Computed values

When K on Al's site in wurtzite AlN (P63mc) (charge -1, spin 1/2, about Cs symmetry, nucleus: Al with 4 N at 1.86 to 1.89 Å, 1.88 Å from the atom with the most spin, mean of 2 alike) is calculated with r²SCAN on HSE06 geometries (remark: the isotropic part lacks core polarization), the ²⁷Al Fermi contact coupling A_iso is -27.0 MHz and the b(²⁷Al) = (A_∥ − A_iso)/2 is 0.47 MHz.